DFT results

## hydroxylated (101) face of α-cristobalite (SiO$_2$) bearing 4.9 Q³ silanols per nm², etch step (*O)3Si(NH2) + HCl(g) → (*O)2SiCl(NH2) + *OH (HCl breaking the Si-O back bond), A$_{cell}$ = 1.63 nm²
transition-state theory on HSE06-D3(BJ)//r2SCAN+rVV10 results
remark: r2SCAN+rVV10 missed its lab check on barriers; a higher saddle may lie on the way; a proton is already shared or passed in the adsorbed state
log10(k/s⁻¹) for barrier crossing from the adsorbed state at 25 °C: -20.4
log10(k/s⁻¹) for barrier crossing from the adsorbed state at 250 °C: -6.2
log10(k/s⁻¹) for barrier crossing from the adsorbed state at 600 °C: 1.5